Computed values

compound; space group; method; calculated band-gap energy [eV]
ordered Mg₀.₈Zn₀.₂O; I4/mmm; HSE06 hybrid DFT; 4.6